rSCAN run on perovskite-type LaRh3B, Al_B, 25% Al finished: electronic density of states near the Fermi level (within about 0.4 eV) = 0.644 states/eV per atom
DFT (PBEsol) run on Fe3SnC (No. 221), Pb_Sn, 1 in 8 finished: electronic density of states near the Fermi level (within about 0.4 eV) = 1.108 states/eV per atom, spin polarisation in the vicinity of the Fermi level = -0.14 %, net μ_spin per cell = 0.262 μB, highest spin moment of any atom = 0.244 μB
DFT (r2SCAN) run on PdNi2Ge4 (No. 166), Fe_Ni, 1 in 8 finished: electronic density of states near the Fermi level (within about 0.4 eV) = 0.368 states/eV per atom
DFT (PBEsol) run on MgIrNiGa (F-43m), Pd substituting for Ni, 1 in 8 finished: electronic density of states near the Fermi level (within about 0.4 eV) = 0.391 states/eV per atom
r2SCAN+D3(BJ) run on W3Pd13 (No. 38), Hf_W (next to 11 Pd and 1 W), 1 in 6 finished: electronic density of states near the Fermi level (within about 0.4 eV) = 0.671 states/eV per atom
r2SCAN+SOC run on ordered W0.5Mo0.5Si2C3 (No. 156), V_C× (site 2 of 6), 48-atom cell finished: electronic density of states near the Fermi level (within about 0.4 eV) = 0.309 states/eV per atom
DFT (PBEsol) run on Ba2LaZrO6 (C2/m), neutral O vacancy (4-fold site), 30-atom cell finished: electronic density of states near the Fermi level (within about 0.4 eV) = 0.704 states/eV per atom
DFT (r2SCAN) run on C11b Cr2Al, Rh_Cr, 1 in 18 finished: electronic density of states near the Fermi level (within about 0.4 eV) = 0.654 states/eV per atom
rev-vdW-DF2 run on TaW2MoSe8 (No. 8) finished: electronic density of states near the Fermi level (within about 0.4 eV) = 0.279 states/eV per atom
DFT (r2SCAN) run on CaRu2Ga3 (No. 63), Co_Ru, 1 in 8 finished: electronic density of states near the Fermi level (within about 0.4 eV) = 0.557 states/eV per atom
PBEsol+SOC run on Fe6NiPtN2 (No. 225) finished: electronic density of states near the Fermi level (within about 0.4 eV) = 0.977 states/eV per atom, highest spin moment of any atom = 2.460 μB, maximum absolute local orbital moment = 0.119 μB
DFT (PBEsol) run on Zr8Ge2C3N3 (No. 164), V_Zr× (next to 6 N), 48-atom cell finished: electronic density of states near the Fermi level (within about 0.4 eV) = 0.281 states/eV per atom
optB88-vdW run on Sn5Ge4Si3 (No. 8), V_Si× (next to 3 Ge and 1 Si), 36-atom cell finished: electronic density of states near the Fermi level (within about 0.4 eV) = 0.181 states/eV per atom
DFT (r2SCAN) run on Ru2RhAl3 (P4/mmm), neutral Al vacancy (next to 4 Rh and 4 Ru), 24-atom cell finished: electronic density of states near the Fermi level (within about 0.4 eV) = 0.704 states/eV per atom
DFT (LDA) run on Ba2Ta15O32 (No. 148) finished: electronic density of states near the Fermi level (within about 0.4 eV) = 0.178 states/eV per atom
DFT (PBEsol) run on Ta4Nb2C5 (No. 12), Cl_C (site 3 of 3), 6.67% Cl finished: electronic density of states near the Fermi level (within about 0.4 eV) = 0.337 states/eV per atom
DFT (LDA) run on AgGa7 (No. 225), Ge_Ga (next to 12 Ga), 1 in 28 (remark: doubtful) finished: electronic density of states near the Fermi level (within about 0.4 eV) = 0.426 states/eV per atom
DFT (r2SCAN) run on Ti5Si2Bi (Fmmm), Pb substituting for Si, 1 in 8 finished: electronic density of states near the Fermi level (within about 0.4 eV) = 0.933 states/eV per atom
N12 run on Hf2Ni9As (No. 123), Nb_Hf, 1 in 8 finished: electronic density of states near the Fermi level (within about 0.4 eV) = 0.449 states/eV per atom
DFT (r2SCAN) run on Ba2CuGa3Ge4 (C222) finished: electronic density of states near the Fermi level (within about 0.4 eV) = 0.285 states/eV per atom
DFT (PBEsol) run on SrCuBi (No. 129), Ba_Sr, 12.5% Ba finished: electronic density of states near the Fermi level (within about 0.4 eV) = 0.182 states/eV per atom
vdW-DF-cx run on In4AlN2As3 (Cm), Cd substituting for In (next to 4 As), 1 in 12 finished: electronic density of states near the Fermi level (within about 0.4 eV) = 0.146 states/eV per atom
OFR2 run on SrAu2ZnGa (No. 119), In_Ga, 1 in 5 finished: electronic density of states near the Fermi level (within about 0.4 eV) = 0.459 states/eV per atom
r2SCAN+SOC run on HfZr4TiN6 (P3m1) finished: electronic density of states near the Fermi level (within about 0.4 eV) = 0.333 states/eV per atom